{"compound": "gaseous IrO(OH)2", "system": "name: dihydroxooxoiridium", "method": "r²SCAN-D4//ωB97X-D3(BJ)", "remark": "not checked against measurements", "vertical IP [eV]": 9.37, "adiabatic IP [eV]": 9.14, "vertical EA [eV]": 1.10}
{"compound": "gaseous TeH(NCO)", "system": "name: hydrido(isocyanato)tellurium", "method": "B2GP-PLYP-D3(BJ)//ωB97X-D3(BJ)", "remark": "not checked against measurements", "vertical IP [eV]": 8.78, "adiabatic IP [eV]": 8.68, "vertical EA [eV]": 0.42, "adiabatic EA [eV]": 1.60, "VDE of the anion [eV]": 2.87}